formula  symmetry  case  functional  result
MgCd3SeTe3  P3m1  (11-20) surface, 6.8 Å film  hybrid DFT (HSE06)  mean nearest-neighbour distance 2.707 Å; film thickness t from the outermost nuclear positions 5.029 Å; minimum atomic pair distance r_min 2.579 Å
Sc2PdAg  P4/mmm  neutral Ag vacancy, 32-atom cell  hybrid DFT (HSE06)  electronic DOS in a window of about ±0.4 eV centered on the Fermi energy 0.594 states/eV per atom